Simulation summary

At the HSE06 level, YCuSe2 (C2/m) shows a calculated least direct gap of 2.14 eV, a density of 5.47 g/cm³ and an energy above competing phases of -6 meV/atom. In the lab, YCuSe2 (trigonal, P-3) shows a density of 5.57 g/cm³ (X-ray).